{"formula": "chlorinated m-HfO2(-111) with 2.3 on-top Cl and 6.9 bridge-site Cl per nm²", "case": "one impact of a neutral 50 eV Ar atom, incident along the normal, aimed at a point 0.1 Å from the highest Hf atom, on a line that passes 0.10 Å from Hf at the top and 1.27 Å from O 1.5 Å below the top, slab at 0 K, depths below the host's highest atom, negative above it", "xc": "r2SCAN molecular dynamics", "remark": "one trajectory, not a mean", "kinetic energy of the projectile at t = 0.8 fs [eV]": 50.02, "kinetic energy of the projectile at t = 5 fs [eV]": 49.96, "kinetic energy of the projectile at t = 9.2 fs [eV]": 49.39, "kinetic energy of the projectile at t = 13.4 fs [eV]": 47.19, "kinetic energy of the projectile at t = 17.8 fs [eV]": 42.30, "kinetic energy of the projectile at t = 22.7 fs [eV]": 23.77}
{"formula": "SiC", "sg": "F-43m", "case": "in tension along [221], other stresses relaxed", "xc": "r²SCAN", "remark": "this method missed its lab check", "tensile σ_ideal (first true-stress peak) [GPa]": 49.4, "ideal strength normalized by Young's modulus": 0.093}
{"formula": "interface-adjacent O vacancy for o-Hf0.5Zr0.5O2(100) on a-Al2O3", "case": "0.8 Å into the orthorhombic Hf0.5Zr0.5O2 from interface 1, total charge +1, reaction: H in the O vacancy → the vacancy + H on a nearby anion", "xc": "HSE06 + transition-state theory with a kT/h prefactor", "remark": "one path at one site in one model; a higher saddle may be missing; the products have a lower arrangement; not checked against measurements", "log10 of the ZPE-corrected reverse rate constant in s⁻¹ at 125 °C": 6.0, "log10 of the ZPE-corrected reverse rate constant in s⁻¹ at 400 °C": 9.1}
{"formula": "amorphous In-Ga-Zn oxide (In:Ga:Zn = 2:1:3)", "case": "O atom (bonded to 1 In, 1 Ga and 2 Zn; 2.44 Å from the defect) at an O vacancy holding two H (charge 0; as two H on metals; the missing O was bonded to 3 In and 1 Zn; nearest metals In at 2.0 Å, In at 2.1 Å, Zn at 2.5 Å, In at 2.6 Å and Zn at 3.2 Å)", "xc": "r²SCAN", "remark": "such values missed their lab check; a learned potential made the glass", "¹⁷O quadrupolar coupling constant C_Q [MHz]": 1.82, "quadrupolar asymmetry parameter ηQ": 0.86}
{"formula": "bixbyite indium sesquioxide", "case": "Ag on the In site, charge +1, spin 1/2, on the In site with 6 O at a mean 2.18 Å, about Ci symmetry, nucleus: O with 3 In at 2.14 to 2.20 Å and 1 Ag at 2.24 Å, 2.24 Å from the atom with the most spin, mean of 2 alike", "xc": "PBEsol on HSE06 geometries", "isotropic hyperfine interaction with the oxygen-17 nucleus [MHz]": -42.0, "axial component of the ¹⁷O hyperfine tensor, (A∥ − A_iso)/2 [MHz]": -35.8, "electric quadrupole interaction constant eQV_zz/h of O-17 [MHz]": -3.02, "local spin population from Voronoi analysis [electrons]": 0.235}
{"formula": "P21/c monoclinic phase of ZrO2 with Sn dopants occupying 6.25% of cation sites", "case": "clamped to the polar phase's (001) plane at +2% biaxial strain, in its own lowest orientation, one quasi-random Zr30Sn2O64 cell", "xc": "r2SCAN+rVV10", "mean BEC of Sn [e]": 4.57, "mean BEC of Zr [e]": 5.29, "mean BEC of O [e]": -2.62}
{"formula": "reaction H2* → 2 H* on Si-terminated C54-TiSi2(111) precovered with 17.6 H per nm²", "case": "1.36 nm² cell", "xc": "harmonic transition-state theory on r2SCAN+rVV10//rev-vdW-DF2", "remark": "the same calculation in rev-vdW-DF2 missed its lab check on clean surfaces' barriers; the layer has a lower arrangement that the search missed; the barrier may be too high, as the path starts above the reactants' lowest state; the surface itself rearranges; the layer rearranges into a higher form than its reference, and a lower one may exist; the search may have missed a lower arrangement of the layer; may include a further rebuilding of the surface; DFT didn't follow the whole path", "log10 γ (reaction probability per gas-phase collision with the surface, no blocking by the layer, 300 °C)": -5.4}
{"formula": "a-MgSiO3", "case": "one N2 molecule", "xc": "r2SCAN+rVV10", "remark": "not checked against measurements; a learned potential made the glass", "median lowest-site insertion energy E_ins (5 cells, free-gas reference, negative = bound) [eV]": 0.25, "energy of solution from the free gas into the most stable site, zero-point energy included (negative if bound, median of 5 simulation cells) [eV]": 0.32}
{"formula": "initially bare Si(111), with adatoms and rest atoms (2×2), after adsorbing 1.3 Cl per nm²", "case": "reaction Cl(g) → Cl(surface), 1.53 nm² cell", "xc": "HSE06//r2SCAN+rVV10", "remark": "r2SCAN+rVV10 missed its lab check on metals", "average reaction energy from zero to this coverage [eV]": -3.94}
{"formula": "hydroxyl-terminated α-Al2O3(0001) at a bridging OH coverage of 15.3 nm⁻²", "case": "Hf atom (in a molecule with no bond to the surface; bonded to O and 11 C) of intact adsorbed Hf(MeCp)2Me(OMe), coverage 0.73 per nm²", "xc": "r2SCAN ΔSCF on r2SCAN+rVV10 geometries", "remark": "not checked against measurements; less sure for a transition metal in a compound", "core-level Hf 4f7/2 binding-energy shift (relative to Hf bonded to O and 11 C in gaseous Hf(MeCp)2Me(OMe)) [eV]": -0.62, "initial-state part of the Hf 4f7/2 shift (relative to Hf bonded to O and 11 C in gaseous Hf(MeCp)2Me(OMe)) [eV]": 0.03, "final-state (screening) part of the Hf 4f7/2 shift (relative to Hf bonded to O and 11 C in gaseous Hf(MeCp)2Me(OMe)) [eV]": -0.65}
{"formula": "single arsenic vacancy near the interface of fully strained In0.5Al0.5As on (001)-oriented In0.5Ga0.5As", "case": "6.6 Å into the In0.5Ga0.5As from interface 1, at a site bonded to 2 Ga + 2 In, Fermi level at the VBM of In0.5Ga0.5As, against grey As", "xc": "HISS", "remark": "one site in one model; not checked against measurements", "formation energy of the defect with charge q = +3 [eV]": 2.54, "formation energy of the defect with charge q = +2 [eV]": 2.71, "formation energy of the defect with charge q = +1 [eV]": 2.31, "formation energy of the defect with charge q = 0 [eV]": 3.30, "formation energy of the defect with charge q = -2 [eV]": 5.67}
{"formula": "wolfram (W)", "sg": "Pm-3n", "case": "vacancy-mediated Ti diffusion, on W's site, paired with a vacancy of W", "xc": "PBEsol on r2SCAN geometries", "remark": "not checked against measurements", "migration barrier Em (∥ [100]) [eV]": 2.81, "upper-bound activation energy for migration in three dimensions [eV]": 3.10, "highest saddle-point energy for solute jumps, relative to the most stable solute–vacancy pair [eV]": 0.73, "Eb(solute–vacancy), with Eb > 0 for attraction [eV]": -0.06}
{"formula": "added Si atom in a-Zr41Si11N48", "case": "relaxed from the largest voids, mean over sites", "xc": "PBEsol on r2SCAN geometries", "remark": "not checked against measurements; a learned potential made the glass; the glass settled further at some sites", "solution energy referenced to bulk Si [eV]": 0.07}
{"formula": "clean Ru(0001) surface", "case": "band of the antisymmetric stretch of H bonded to Ru and Si (mixed with the symmetric stretch of H bonded to Ru and Si; 2 modes per cell) at the reacting site after the step SiH3(NiPr2) → SiH3* + NiPr2*, 1.0 nm² cell", "xc": "rev-vdW-DF2", "remark": "such values missed their lab check in r2SCAN+rVV10; the product may have lower forms", "intensity-weighted centroid of the harmonic frequencies [cm⁻¹]": 879}
{"formula": "reaction Ni(CH3CH(CH3)NCHCHNC(CH3)CH3)(iPr-dad)* → Ni(iPr-dad)* + CH3CH(CH3)NCHCHNC(CH3)CH3* on Ni(111)", "case": "iPr-dad: 1,4-diisopropyl-1,4-diazabutadiene", "xc": "optB88-vdW//rev-vdW-DF2", "remark": "the same calculation in rev-vdW-DF2 missed its lab check; close to its periodic image, so may depend on the cell's size; the saddle has no imaginary mode on a rigid slab", "ETS − EIS, with the adsorbed reactant as initial state [eV]": 1.09}
{"formula": "substitutional Ta–V_Al pair diffusion along the Σ3 (111)[1-10] symmetric tilt grain boundary in CsCl-type IrAl", "xc": "RPBE", "remark": "not checked against measurements", "[1-10] migration barrier [eV]": 2.10, "[11-2] migration barrier [eV]": 2.10, "minimum migration barrier over directions, relative to the bulk value [eV]": -1.81, "migration barrier in the easiest direction minus the bulk's, plus the segregation energy [eV]": -2.09}